Simulation summary

Ca2LaPt2 in I4/mmm
functional: WC
electronic density of states near the Fermi level (within about 0.4 eV): 0.635 states/eV per atom

Np2SO in P4/mmm
functional: MS-PBEl
remark: doubtful: it includes the strain energy of another functional's geometry
formation energy referenced to the Fm-3m phases of NpS and NpO: 191.4 meV per atom

Cd5Hg3Se4Te4 in Pm
functional: MS-B86bl
theoretical HOMO-LUMO energy gap ΔEHL: 0.018 eV

PuSrO4 in R-3m, Ta at the Pu position, 14.3% Ta doping
functional: DFT-PBEsol
net magnetic moment of the simulation cell (spin only): 11 Bohr magnetons
maximum site-projected spin moment: 2.114 Bohr magnetons